Calculated properties

Task: estimate the r2SCAN on r2SCAN+rVV10 geometries result for a surface Ru atom (bonded to 6 Al and 4 Ru, and to Ge and Cl of the adsorbate; 0.2 Å above the adsorbate-free surface's top heavy atom) beside reacted GeCl4 (split into ClGe (on Ru) and 3 × Cl (on Al and Ru)) on bare, unpassivated (110) RuAl (areal coverage of 1.00 per square nanometer) (remark: other products may be lower).
Answer: ground-state q_Bader(Ru) -1.42 e and Bader charge of Ru with the core hole (hole charge included) -1.31 e

Q: What does r2SCAN-D4/SMD//B3LYP-D4 with no outer waters give for the reaction [MoO3(OH)]⁻ + H4SiO4 ⇌ [MoO3(H3SiO4)]⁻ + H2O in aqueous solution (ligand, in any protonation state: silicate) (remark: not checked against measurements, and ωB97M-V/SMD's mean absolute error on binding constants is 8.1 log units)?
A: The log K value for the reaction at 25 °C is 0.7.

Task: estimate the B3LYP-D4/C-PCM result for the first TS of the aqueous Y(OH)2(H2O)-OY(OH)2(H2O) + HCl reaction (Y-O bond breaking, cluster model of Y2O3) (3 further explicit waters, etchant at 1 mol/L, its parts already together, a path on which the metal first binds the new group; at this point: Y-Cl forms).
Answer: Y-O bond distance (bond to the leaving group) 2.287 Å, imaginary frequency (absolute value) 57 cm-1, incipient Y–Cl bond length 3.339 Å and angle between the incoming and leaving groups at the reaction center 76 deg

Q: What does r2SCAN on r2SCAN+rVV10 geometries give for intact adsorbed benzotriazole on clean α-Al2O3(0001) (areal coverage of 0.73 per square nanometer)?
A: The adsorption-induced vacuum level shift ΔE_vac (relative to the surface without adsorbate) is -0.38 eV.

Task: estimate the LAK on r2SCAN geometries result for an O atom (bonded to 2 In and 1 Ga; 3.09 Å from the defect) at interstitial H (charge -1; as H on metal; nearest metals Ga at 1.7 Å, In at 2.0 Å, Ga at 3.1 Å, Ga at 3.2 Å and Ga at 3.2 Å) in amorphous In-Ga oxide (In:Ga = 1:5) (remark: such values missed their lab check; a learned potential made the glass; usually not the lowest form at this charge; includes a lasting rearrangement of the glass).
Answer: C_Q(¹⁷O) 4.99 MHz

Task: estimate the transition-state theory on rev-vdW-DF2//r2SCAN+rVV10 result for the reaction Al(CH3)3(g) → Al(CH3)2* + CH3* (dissociative adsorption; Al(CH3)2 goes to the N atom and CH3 to the Ga atom) at two top atoms that surface each other across a trough (bare Ga and bare N) on clean (10-10) surface of GaN (cell cross-section 1.32 nm² parallel to the surface) (remark: r2SCAN+rVV10 missed its lab check on barriers).
Answer: log10[k(700 °C)/s⁻¹], starting from the adsorbed state 11.6, log10[k(900 °C)/s⁻¹], starting from the adsorbed state 11.7 and log10[k(1100 °C)/s⁻¹], starting from the adsorbed state 11.7

Q: What does r2SCAN give for aluminum nitride (P63mc) (B4 structure, compression ∥ [10-10], uniaxial stress state)?
A: The d_min(Al–N) at peak stress (neighbor pairs of the unstrained lattice) is 1.84 Å and the d_max(Al–N) at peak stress over pairs that are neighbors at zero strain is 1.89 Å.

Q: What does HSE06 give for interstitial H in monoclinic HfO2 (P21/c) (charge 0, spin 1/2, about C1 symmetry, nucleus: O with 4 Hf at 2.14 to 2.26 Å, 2.47 Å from the atom with the most spin) (remark: this charge is never the stable one)?
A: The isotropic part of the ¹⁷O hyperfine tensor is -8.26 MHz, the anisotropic ¹⁷O hyperfine coupling constant b (A∥ = a + 2b) is -4.41 MHz, the spin-up minus spin-down electron count in the atom's Voronoi cell is 0.024 electrons, the l = 0 projected spin population in the atom's PAW sphere is 0.001 electrons and the local p-channel spin population (PAW-sphere projection) is 0.020 electrons.

Task: estimate the r2SCAN+rVV10 result for the reaction Sc (adatom) + Ga (top layer) → Sc (top layer) + Ga (adatom) (incorporation of an adatom) on clean (11-20) surface of GaN (cell cross-section 1.14 nm² parallel to the surface) (remark: includes a rearrangement of the surface).
Answer: mean bond length ⟨d(Sc–host)⟩ in the adatom configuration 2.20 Å and mean length of the bonds between scandium in the uppermost layer and neighbouring host atoms 2.04 Å

Task: estimate the ωB97M-V/C-PCM//B3LYP-D4 result for the reaction of [BF3-OH]⁻ with HF in water that breaks the B-O bond of the anion (direct mechanism with no adduct intermediate, 3 additional explicit waters, etchant concentration 1 mol/L) (remark: this method missed its lab check).
Answer: Gibbs energy of activation at 25 °C taken as the largest increase from the reactants or any preceding minimum 113.8 kJ/mol and log₁₀(k_TST/s⁻¹) per bond (25 °C, [etchant] = 1 M) -7.1

Q: What does r2SCAN+rVV10 give for MeSO3H adsorbed on Ru(0001), with a quarter layer of O in hcp hollows (2×2) (coverage 0.99 per nm², reacted: split into CH3SO3 (on Ru) and H (on O), 1 O-H bond opened) (remark: not checked against measurements; other products may be lower)?
A: The adsorption energy with surface reaction, referenced to the gas-phase molecule (exothermic negative) is -2.14 eV.

Task: estimate the LDA result for the polar Pca2₁ phase of ZrO2 with 6.25 cat.% La and compensating vacancies on 1.56% of O sites ((111) thin film under +1% epitaxial strain, equal biaxial, one Zr30La2O63 SQS supercell, single-domain, Cartesian 1 along the longest lattice vector of the polar cell, 3 along +P with fluorite as the zero of polarization) (remark: not checked against measurements).
Answer: effective thin-film piezoelectric coefficient d33,f (substrate-clamped, along the surface normal) -1.33 pm/V

Q: What does HSE06 (relaxed in HSE06) give for interstitial H in amorphous In-Zn oxide (In:Zn = 2:1) (remark: a learned potential made the glass; not checked against measurements; only 9 of 32 sites gave a value; in r2SCAN it would probably ionise first at most sites; a larger cell would probably lower r2SCAN's barrier at most sites)?
A: The standard deviation among sites of the lowest single-hop barrier for hydrogen hopping from a metal to a hydroxyl, charge state -1 is 0.38 eV.

Task: estimate the RPBE//rev-vdW-DF2 result for the reaction CH2N* → CH2* + N* on Cu(111).
Answer: barrier height from the adsorbed reactant to the transition state 2.43 eV

Task: estimate the PBEsol + Boltzmann transport with electron-phonon scattering result for rubidium (Im-3m) (remark: the same calculation in r2SCAN missed its lab check on Hall coefficients for a constant mean free path).
Answer: 295 K ordinary Hall coeff. (low field, − for electrons, + for holes) -5.25 ×10⁻¹⁰ m³/C and phonon-limited μH(295 K) 38 cm² V⁻¹ s⁻¹

Task: estimate the r2SCAN ΔSCF on HSE06 geometries result for an O atom (bonded to 1 Si at 1.69 Å and 2 Hf at 2.06 to 2.15 Å; 1.9 Å from the defect's centre; 0.2 Å into the monoclinic HfO2 from the interface) at an O vacancy (charge 0; 0.2 Å into the monoclinic HfO2 from the interface) in a stack of m-phase HfO2(001) on an amorphous SiO2 layer (remark: atoms' shifts narrowly missed their lab check; one small model of the interface).
Answer: O 1s chemical shift relative to the same atom in the absence of the defect -0.14 eV

Task: estimate the PBEsol ΔSCF on r2SCAN+rVV10 geometries result for an N atom (in H6HfN3; bonded to 2 H and Hf; accepting an H bond from N; one of 3 alike) of the adsorbed product of the step N-HfCl(NH2)2* + NH3 → N-Hf(NH2)3* + HCl (earlier: HfCl4 binds at N-H and loses Cl as HCl, then NH3 replaces the grafted group's Cl with NH2, releasing HCl (twice)) on β-Si3N4 (0001) facet functionalized with NH2 at 6.0/nm² and NH at 6.0/nm² (areal coverage of 0.67 per square nanometer) (remark: not checked against measurements; the product may have lower forms).
Answer: N 1s BE shift from N with 3 bonded H neighbors in NH3 vapor -4.26 eV

Q: What does CCSD(T)//ωB97X-D3(BJ) give for the exchange reaction Al(C2H5)3(g) + BH3(g) → AlH(C2H5)2(g) + BH2CH2CH3(g) (remark: not checked against measurements)?
A: The reaction enthalpy ΔHr (298 K) is -17.7 kJ/mol.

Task: estimate the rev-vdW-DF2 result for the elementary step Co(PF2)(PF3)2* → Co(PF3)2* + PF2* on CoAl(110) with mixed Al/Co termination (remark: this method puts whole depositions too far uphill; the program warned about an electronic state).
Answer: ΔE_rxn (species adsorbed separately) -0.02 eV

Task: estimate the PBE0-D3(BJ)//ωB97X-D3(BJ) result for gaseous CoOF2 (name: difluorooxocobalt) (remark: not checked against measurements; the double hybrid and the other functionals disagree).
Answer: vertical IP 12.31 eV

Task: estimate the HSE06 result for 1T-PtSe2 (monolayer, free-standing), defect: V_Se (remark: such sites, shapes and spins missed their lab check).
Answer: total spin moment, charge state +1 1 Bohr magnetons, total spin moment, charge state 0 0.0 Bohr magnetons and total spin moment, charge state -1 1 Bohr magnetons

Q: What does PBE0-D3(BJ) give for the gas-phase reaction SnMeF3 → SnF3 + Me?
A: The ΔH_diss(298 K) of the bond is 291.3 kJ/mol and the reaction entropy at a temperature of 298 K and a pressure of 1 bar is 152 J/(mol K).

Task: estimate the r2SCAN-D4//ωB97X-D3(BJ) result for the gas-phase dissociative electron attachment e⁻ + Me2O → CH2OMe + H⁻ (parent molecule: dimethyl ether) (remark: not checked against measurements).
Answer: reaction threshold energy from thermochemistry at 0 K 3.18 eV

Task: estimate the LC-ωPBE-D3(BJ)/SMD//B3LYP-D4 result for the aqueous cleavage of the Si-F bond of Si(OH)3-F by HO2⁻ (keeping its O-O bond) (1 M etchant, 3 more waters treated explicitly, associative channel) (remark: this method missed its lab check).
Answer: Gibbs energy of activation at 25 °C taken as the largest increase from the reactants or any preceding minimum 34.3 kJ/mol and log₁₀(k_TST/s⁻¹) per bond (25 °C, [etchant] = 1 M) 6.8

Task: estimate the r2SCAN ΔSCF on r2SCAN+rVV10 geometries result for a C atom (in C4F6, which has no bond to the surface; bonded to 2 F and 2 C; one of 2 alike) of reacted octafluorocyclobutane (split into C4F6 (with no bond to the surface) and 2 × F (on Si)) on bare Si(100) p(2×2) surface with tilted dimers (areal coverage of 0.85 per square nanometer) (remark: not checked against measurements; other products may be lower).
Answer: core-level C 1s binding-energy shift (relative to C bonded to 2 F and 2 C in gaseous C4F8) -1.20 eV, initial-state part of the C 1s shift (relative to C bonded to 2 F and 2 C in gaseous C4F8) -0.04 eV and final-state (screening) part of the C 1s shift (relative to C bonded to 2 F and 2 C in gaseous C4F8) -1.16 eV

Q: What does DD-PBE0 on HSE06 geometries give for Nb on Si's site in α-quartz SiO2 (P3221) (charge -1, spin 1, about C2 symmetry, nucleus: Nb with 4 O at 1.97 to 2.02 Å, part of the defect and with the most spin) (remark: transition-metal guests' couplings missed their lab check; the orbital term is left out, and may be large)?
A: The b(⁹³Nb) in A∥ = a + 2b is 24.5 MHz.

Task: estimate the rev-vdW-DF2 result for Te_Se point defect in suspended monolayer 2H-WSe2 (remark: not checked against measurements).
Answer: ΔHf for q = 0 with solid Te and solid Se as reservoirs 0.83 eV

Q: What does a mean-field microkinetic model on rev-vdW-DF2 (worse than guessing on published processes) give for thermal ALD of NiSi on Ni/Si-terminated NiSi(111) from Ni(PF3)4, then Si2H6 (doses: 10 Pa for 2 s then 100 Pa for 10 s, with 5 s purges) (remark: this model missed its lab check; no growth of NiSi; that may be false, as this functional puts deposition too far uphill)?
A: The net Ni GPC at 400 °C is 0.00 atoms/nm² and the net Si GPC at 400 °C is 0.00 atoms/nm².

Task: estimate the r2SCAN+rVV10 result for a shorted capacitor of wurtzite Al0.67Sc0.33N (0001) between Pt(111) electrodes (8 cation planes thick, ordered alloy with zigzag chains of the rarer cation, fcc Pt strained to fit the film, abrupt single-domain model, with Mg in place of all the outermost cations at its top interface, polarized away from the top interface) (remark: the same calculation in HSE06 missed its lab check).
Answer: electron injection barrier at the electrode from which the polarization points away 2.17 eV, electron Schottky barrier height with polarization pointing toward the interface 2.11 eV, φBp at the interface where P points from the electrode into the film 1.10 eV and hole barrier Φh at the interface with positive bound polarization charge 1.15 eV

Task: estimate the ωB97X-D3(BJ) result for gaseous ZnH(OMe) (name: hydrido(methoxo)zinc).
Answer: ZPE correction 1.301 eV, lowest harmonic frequency 64 cm-1 and highest harmonic frequency 3077 cm-1

Task: estimate the r2SCAN+rVV10//rev-vdW-DF2 result for the cyclo[C(CH2CH3)(SiI3)CHCHCHCH](ad) → C2H5C5H4(ad) + SiI3(ad) reaction on the Ni termination of δ-Ni2Si(100) (unit cell with b < a < c) (remark: the same calculation in rev-vdW-DF2 missed its lab check; the path may rise further; only an estimate, as no saddle converged; further bonds break past the saddle).
Answer: barrier height from the adsorbed reactant to the transition state 0.32 eV and transition-state energy relative to the gas-phase reactant -2.01 eV

Task: estimate the r2SCAN+rVV10//rev-vdW-DF2 result for the reaction Mo((CH3)3CN)* → Mo(CH3C(CH2)(CH3)N)* + H* on Si-terminated hexagonal MoSi2(10-11) (remark: the same calculation in rev-vdW-DF2 missed its lab check).
Answer: barrier height from the adsorbed reactant to the transition state 1.75 eV